Q: What does PBEsol+D3(BJ) give for a (010) slab of orthorhombic SnSiO4 (Cmmm) (slab thickness = 13.0 Å)?
A: The IP is 7.33 eV.

Q: What does revPBE+D3(BJ) give for the neutral N vacancy (site 1 of 4) in trigonal InAl3N4 (P3m1) (vs. pure elements, 32 atoms/cell) (remark: doubtful: it includes the strain energy of another functional's geometry)?
A: The formation energy E_f is 5.51 eV.

Q: What does rigid-ion Morse (force field) give for a (100) slab of monoclinic Sc2O3 (scandium sesquioxide) (C2/m) (slab thickness = 16.9 Å)?
A: The γ_surf is 1.71 J m-2.

Q: What does GGA-PBE give for baddeleyite-type NbNO (P21/c)?
A: The separation of the closest pair of atoms is 1.989 Å.

Q: What does PET-MAD-S 1.6+D3(BJ) (machine-learned potential) give for a 2D sheet of monoclinic Mo3S4Se2 (Cm) (2-layer-thick film)?
A: The cleavage energy E_cl is 0.49 J m-2.

Q: What does SevenNet-l3i5 (machine-learned potential) give for the (100) surface of YNbO4 (P21) (5.1 Å film)?
A: The γ_surf is 0.82 J m-2.

Task: estimate the r²SCAN result for a 2D sheet of BiSbSe3 (remark: doubtful).
Answer: EA 4.92 eV

Task: estimate the r²SCAN result for a (110) slab of beta-mercury(II) sulfide (F-43m) (slab thickness = 16.6 Å).
Answer: mean NN distance 2.503 Å, geometric slab thickness excluding atomic radii 15.00 Å and separation of the closest pair of atoms 2.495 Å